| Formula | Case | Method | Remark | Result |
|---|---|---|---|---|
| low-density non-crystalline InGaZnO4 (mass density 4.75 g/cm³) | nearest metal to an H on metal at an O vacancy holding one H (charge -1; with two electrons trapped on metals) | r²SCAN | such values missed their lab check, which had only other elements; a learned potential made the glass; some sites may ionize in a larger cell; some sites aren't minima in HSE06; most sites are probably less stable than at charge +1 | ¹¹⁵In C_Q magnitude (mean of 4 In sites) 240 MHz; minimum magnitude of the ¹¹⁵In quadrupolar coupling constant C_Q over 4 In sites 86 MHz; ¹¹⁵In C_Q magnitude (max. of 4 In sites) 418 MHz; 1σ spread in the magnitude of C_Q(¹¹⁵In) across 4 In sites 156 MHz |
| amorphous indium gallium zinc oxide with an atomic ratio of In:Ga:Zn = 3:1:1 | metal with a share of the trapped electrons at interstitial H (charge -1; with two electrons trapped on metals) | HSE06 on r²SCAN geometries | such values missed their lab check, which had only other elements; a learned potential made the glass; most sites may ionize in a larger cell; most sites include a lasting rearrangement of the glass; most sites are probably less stable than at charge +1 | ¹¹⁵In C_Q magnitude (mean of 17 In sites) 294 MHz; minimum magnitude of the ¹¹⁵In quadrupolar coupling constant C_Q over 17 In sites 140 MHz; ¹¹⁵In C_Q magnitude (max. of 17 In sites) 476 MHz; 1σ spread in the magnitude of C_Q(¹¹⁵In) across 17 In sites 107 MHz; mean magnitude of the ¹¹⁵In quadrupolar coupling constant C_Q over the 4 sites coordinated by 3 O 366 MHz; mean magnitude of the ¹¹⁵In quadrupolar coupling constant C_Q over the 8 sites coordinated by 4 O 322 MHz |